[PBEsol] HfTi2Nb3N6 (C2/m): minimum first-shell coordination distance d_min of Nb = 2.145 Å, distance from Nb to its farthest first-shell neighbor = 2.262 Å